* LiAl$_{5}$As$_{4}$Se$_{2}$ in Pmc2$_{1}$, no. 26: r2SCAN+rVV10 compression modulus 61 GPa
* CsCe$_{12}$O$_{24}$ in P$\bar{3}$m1, no. 164: DFT-r2SCAN density 6.95 g/cm³, E$_{compound}$ − E$_{competing}$ phases 3 meV per atom, atomization energy per atom 6.77 eV per atom, DOS(E$_{F}$) 0.38 per eV per atom
* ZnGaAl2SiN5 in P21: DFT-HSE06 theoretical E$_{g}$ (direct) 4.86 eV, theoretical E$_{g}$ (with SOC) 4.85 eV, E$_{compound}$ − E$_{competing}$ phases 7 meV per atom
* Se$_{2}$S(11$\bar{1}$) slab in C2, no. 5: r2SCAN+rVV10 (remark: may be polar) E$_{surf}$ 0.6 J/m2